Q: What does scalar-relativistic r²SCAN give for the Be–Ir pair (neutral atoms, isolated) (lowest electronic state found, relative to the separated-atom limit) (remark: not checked against measurements)?
A: The pair potential V(r) at r = 0.15 Å is 8967.0 eV, the pair potential V(r) at r = 0.2 Å is 4942.1 eV, the pair potential V(r) at r = 0.25 Å is 3016.8 eV, the pair potential V(r) at r = 0.3 Å is 1976.8 eV, the pair potential V(r) at r = 0.35 Å is 1347.0 eV and the pair potential V(r) at r = 0.4 Å is 939.9 eV.

Task: estimate the scalar-relativistic CCSD(T) result for the Fe–Tl pair (neutral atoms, isolated) (lowest electronic state found, relative to the separated-atom limit) (remark: not checked against measurements; lacks spin-orbit coupling, which matters here).
Answer: pair potential V(r) at r = 2.4 Å -0.442 eV

Task: estimate the scalar-relativistic PBE0 result for an isolated pair of neutral Re atoms (lowest electronic state found, relative to the separate atoms) (remark: not checked against measurements; lacks spin-orbit coupling, which matters here).
Answer: pair potential V(r) at r = 1.8 Å -0.003 eV and pair potential V(r) at r = 2 Å -1.934 eV

Task: estimate the scalar-relativistic CCSD(T) result for the Zn–Pt pair (neutral atoms, isolated) (lowest electronic state found, relative to the separated-atom limit) (remark: not checked against measurements; lacks spin-orbit coupling, which matters here).
Answer: pair potential V(r) at r = 1 Å 176.0 eV, pair potential V(r) at r = 1.1 Å 110.6 eV, pair potential V(r) at r = 1.2 Å 69.86 eV, pair potential V(r) at r = 1.3 Å 43.75 eV, pair potential V(r) at r = 1.4 Å 26.93 eV and pair potential V(r) at r = 1.5 Å 16.06 eV

Q: What does scalar-relativistic MP2 give for the Cl–Mo pair (neutral atoms, isolated) (lowest electronic state found, relative to the separated-atom limit) (remark: not checked against measurements)?
A: The pair potential V(r) at r = 0.7 Å is 466.7 eV, the pair potential V(r) at r = 0.8 Å is 293.9 eV, the pair potential V(r) at r = 0.9 Å is 183.7 eV, the pair potential V(r) at r = 1 Å is 114.4 eV, the pair potential V(r) at r = 1.1 Å is 73.22 eV and the pair potential V(r) at r = 1.2 Å is 46.94 eV.

Task: estimate the scalar-relativistic MP2 result for an isolated pair of neutral Cl and Te atoms (lowest electronic state found, relative to the separate atoms) (remark: not checked against measurements).
Answer: pair potential V(r) at r = 0.4 Å 2934.1 eV, pair potential V(r) at r = 0.45 Å 2135.3 eV, pair potential V(r) at r = 0.5 Å 1601.9 eV, pair potential V(r) at r = 0.6 Å 951.8 eV, pair potential V(r) at r = 0.7 Å 568.7 eV and pair potential V(r) at r = 0.8 Å 353.6 eV

Task: estimate the scalar-relativistic LDA result for the Si–Os pair (neutral atoms, isolated) (lowest electronic state found, relative to the separated-atom limit) (remark: not checked against measurements).
Answer: pair potential V(r) at r = 0.25 Å 9899.5 eV, pair potential V(r) at r = 0.3 Å 6311.2 eV, pair potential V(r) at r = 0.35 Å 4229.1 eV, pair potential V(r) at r = 0.4 Å 2940.2 eV, pair potential V(r) at r = 0.45 Å 2086.3 eV and pair potential V(r) at r = 0.5 Å 1502.6 eV

Task: estimate the scalar-relativistic MP2 result for the Mo–Sb pair (neutral atoms, isolated) (lowest electronic state found, relative to the separated-atom limit) (remark: not checked against measurements).
Answer: pair potential V(r) at r = 0.35 Å 8415.3 eV, pair potential V(r) at r = 0.4 Å 5774.0 eV, pair potential V(r) at r = 0.45 Å 4142.5 eV, pair potential V(r) at r = 0.5 Å 3077.5 eV, pair potential V(r) at r = 0.6 Å 1770.5 eV and pair potential V(r) at r = 0.7 Å 1026.6 eV

Q: What does scalar-relativistic Hartree-Fock give for the O–Ne pair (neutral atoms, isolated) (lowest electronic state found, relative to the separated-atom limit) (remark: not checked against measurements)?
A: The pair potential V(r) at r = 0.7 Å is 67.59 eV, the pair potential V(r) at r = 0.8 Å is 39.47 eV, the pair potential V(r) at r = 0.9 Å is 24.26 eV, the pair potential V(r) at r = 1 Å is 15.88 eV, the pair potential V(r) at r = 1.1 Å is 11.11 eV and the pair potential V(r) at r = 1.2 Å is 8.290 eV.

Task: estimate the scalar-relativistic MP2 result for the Ir–Pt pair (neutral atoms, isolated) (lowest electronic state found, relative to the separated-atom limit) (remark: not checked against measurements; lacks spin-orbit coupling, which matters here; less sure, as one determinant describes the pair poorly).
Answer: pair potential V(r) at r = 2 Å -2.494 eV and pair potential V(r) at r = 2.2 Å -3.097 eV

Q: What does scalar-relativistic r²SCAN give for the Ti–V pair (neutral atoms, isolated) (lowest electronic state found, relative to the separated-atom limit) (remark: not checked against measurements)?
A: The pair potential V(r) at r = 0.2 Å is 9580.1 eV, the pair potential V(r) at r = 0.25 Å is 5974.8 eV, the pair potential V(r) at r = 0.3 Å is 3871.9 eV, the pair potential V(r) at r = 0.35 Å is 2591.3 eV, the pair potential V(r) at r = 0.4 Å is 1800.9 eV and the pair potential V(r) at r = 0.45 Å is 1299.9 eV.

Q: What does scalar-relativistic ωB97M-V give for the He–Sn pair (neutral atoms, isolated) (lowest electronic state found, relative to the separated-atom limit) (remark: not checked against measurements)?
A: The pair potential V(r) at r = 0.1 Å is 6729.4 eV, the pair potential V(r) at r = 0.125 Å is 4645.2 eV, the pair potential V(r) at r = 0.15 Å is 3383.4 eV, the pair potential V(r) at r = 0.2 Å is 2013.9 eV, the pair potential V(r) at r = 0.25 Å is 1306.0 eV and the pair potential V(r) at r = 0.3 Å is 877.4 eV.